DFT results

the study of adsorption in HSE06 (starting from r²SCAN's structures) gives the (130) surface of YPdAg (Cmcm) an adsorption energy of C by HSE06 of 3.385 eV, an adsorption energy of CH3 by HSE06 of 0.62 eV and an adsorption energy of C less that of CH3 by HSE06 of 2.77 eV.